{"compound": "process e⁻ + WOF4(AsH3) → WOF4⁻ + AsH3 (DEA, gas phase)", "method": "ωB97M-V//ωB97X-D3(BJ)", "remark": "not checked against measurements", "thermochemical threshold energy at 0 K [eV]": -2.14}
{"compound": "dissociative electron ionisation of an isolated MoH2F2 molecule giving neutral MoHF2, H⁺ and 2 outgoing electrons", "method": "ωB97M-V//ωB97X-D3(BJ)", "remark": "not checked against measurements; a ground state's spin is unsure", "thermochemical threshold energy at 0 K [eV]": 16.03}